1. 4H-SiC (space group P63mc, #186), Sc-Sc pair (Sc_Si–Sc_Si), 4H polytype, charge -1, spin 1/2, on the quasi-cubic site of Si and the quasi-cubic site of Si, about C1 symmetry, nucleus: Si with 4 C at 1.81 to 1.89 Å, 1.81 Å from the atom with the most spin, mean of 2 alike: DFT-HSE06 (remark: the isotropic part lacks core polarization) ²⁹Si Fermi contact term 29.4 MHz, ²⁹Si dipolar hyperfine coupling T (A∥ = a_iso + 2T) 0.41 MHz
2. diamond cubic Si (space group Fd-3m, #227), Ga-Cr pair (Ga_Si–Cr_i), charge +1, spin 2, about Cs symmetry, nucleus: Si with 4 Si at 2.33 to 2.41 Å and 1 Cr at 2.54 Å, 2.54 Å from the atom with the most spin: r2SCAN on HSE06 geometries (remark: the isotropic part lacks core polarization) ²⁹Si Fermi contact term 8.22 MHz, ²⁹Si dipolar hyperfine coupling T (A∥ = a_iso + 2T) -0.75 MHz
3. low quartz (SiO2), Ga-Sn pair (Ga_Si–Sn_Si), charge 0, spin 1/2, about C1 symmetry, nucleus: Si with 4 O at 1.60 to 1.62 Å, 3.79 Å from the atom with the most spin: r2SCAN on HSE06 geometries (remark: the isotropic part lacks core polarization) ²⁹Si Fermi contact term 7.09 MHz, ²⁹Si dipolar hyperfine coupling T (A∥ = a_iso + 2T) -0.44 MHz
4. β-Si3N4, Os replacing Si, charge +1, spin 1/2, about Cs symmetry, nucleus: Si with 4 N at 1.73 to 1.75 Å, 3.26 Å from the atom with the most spin, mean of 2 alike: PBEsol on HSE06 geometries (remark: the isotropic part lacks core polarization) ²⁹Si Fermi contact term -26.5 MHz, ²⁹Si dipolar hyperfine coupling T (A∥ = a_iso + 2T) -2.14 MHz